Compound  Space group  Case  Method  Remark  Result  experiment
Cu3Al  Pm-3n  Pb substituting for Al, 1 in 8  DFT-r2SCAN  -  energy of substitution 1.51 eV  -
trigonal WSi2C3  #156  -  DFT-r2SCAN  -  electronic density of states near the Fermi level (within about 0.4 eV) 0.276 states/eV per atom  -
tetragonal Al2Ga2AsSb3  #115  In substituting for Ga, 1-in-8 replacement  r2SCAN+D3(BJ)+SOC  -  calculated widest DOS gap near the Fermi level E_F 0.569 eV; calculated E_LUMO − E_HOMO 0.569 eV  -
BaGa2Si2  Cmcm  -  DFT-PBEsol  -  electronic density of states near the Fermi level (within about 0.2 eV) 0.178 states/eV per atom; Voigt–Reuss–Hill shear modulus 34.45 GPa; Hill-averaged Young's modulus 86.56 GPa; ν (Hill average) 0.256; polycrystalline P-wave velocity 4.599 km/s; transverse elastic wave velocity in the polycrystal 2.633 km/s  -
monoclinic HgCd2S3  #8  neutral Cd monovacancy (site 2 of 4), 36-atom supercell, referenced to the pure elements  DFT-r2SCAN  -  E_form 4.29 eV  -
La4YSe5  I4/mmm  P substituting for Se (next to 6 La), 1 in 25  DFT-PBEsol  -  energy of substitution 0.49 eV  -
monoclinic Sb2O3 (antimony sesquioxide)  #14  -  GW (G₀W₀@r2SCAN)  -  calculated energy band gap 3.38 eV  Sb2O3 (phase not stated): band gap = 4.2 eV
orthorhombic Cu2HgSbS4  #42  -  DFT-r2SCAN  -  cell parameter a 7.925 angstrom; b 7.933 angstrom; c 11.20 angstrom; density 5.451 g/cm3; mean nearest-neighbour distance 2.366 angstrom; average distance from Hg to its 4 nearest neighbors 2.579 angstrom  -
cubic HgBe3Te4  #215  -  DFT-PBEsol  -  ν (Hill average) 0.281; polycrystalline P-wave velocity 3.889 km/s; transverse elastic wave velocity in the polycrystal 2.147 km/s; Debye temperature from elastic constants 243.9 K  -
monoclinic WSrBa2O6  #12  -  r2SCAN+D3(BJ)-ATM  -  calculated minimum direct band gap 3.481 eV  -
CoRuP2  P21/m  neutral P-on-Ru antisite, 32-atom cell  DFT-HSE06  -  electronic density of states near the Fermi level (within about 0.4 eV) 0.313 states/eV per atom  -
ScFe4Ga4Al4  I4/mmm  Tl substituting for Al, 25% Tl  DFT-HSE06  -  electronic density of states near the Fermi level (within about 0.4 eV) 0.316 states/eV per atom; spin polarization near the Fermi level -27.87 %; net spin magnetization integrated over the cell 9.444 Bohr magnetons; largest single-site spin moment (m_max) 2.659 Bohr magnetons  -
orthorhombic Al6Ni3Cu  #38  -  OFR2  doubtful: the cell and its end members may not have kept one structure  E_mix (ref. Ni2Al3 and Cu2Al3, both I4/mmm) 8.053 meV atom⁻¹  -
orthorhombic Ga4InPd3La2  #21  Si substituting for Ga (site 1 of 3), 1-in-12 replacement  DFT-PBEsol  -  energy of substitution -0.29 eV  -
Nb11Ta  -  thin (001)-oriented layer, around 15 angstroms thick, outermost niobium swapped out for chromium  DFT-HSE06  -  calculated energy band gap 0.00 eV  -
SNAS (Sr3Al3Si2NbO14)  -  -  DFT-PBEsol  -  absorption edge at α = 10 μm⁻¹ 4.167 eV; reflectance (589 nm) 9.742 %; n(589 nm) 1.907; k (589 nm) 0.000; n(193 nm) 1.939; k (193 nm) 0.326  -
MgCo6P4  P-6m2  Cl substituting for P (9-fold site), 1 in 12  PET-OMAD-S (machine-learned potential)  -  energy of substitution 4.47 eV  -
tetragonal Ru4VSc3(110) surface  #123  6.6 Å slab  DFT-HSE06  -  electronic density of states near the Fermi level (within about 0.2 eV) 0.631 states/eV per atom  -
Ga7AlN5P3  Pm  As substituting for N (site 1 of 5), 1 in 10  N12  doubtful: it includes the strain energy of another functional's geometry  energy of substitution 0.74 eV  -
tetragonal NbTiSb(100) surface  #107  8.8 Å slab  PET-MAD-S 1.6 (machine-learned potential)  -  specific surface energy 1.86 J/m²  -
Pd4AuSn  C2/m  -  OFR2  doubtful: it includes the strain energy of another functional's geometry  E_form -0.33 eV per atom  -
tetragonal Ir5CrV4(101) surface  #123  10.7 Å slab  r2SCAN-L  doubtful: it includes the strain energy of another functional's geometry  specific surface energy 2.70 J/m²  -
monoclinic ordered GeSe0.625S0.375  #8  -  SCAN  doubtful: it includes the strain energy of another functional's geometry  E_form -0.17 eV per atom  -
TiTa2NbC4  P4/mmm  neutral Nb-on-Ti antisite, 32-atom cell, from the pure elements  vdW-DF-cx  doubtful: it includes the strain energy of another functional's geometry  E_form 0.83 eV  -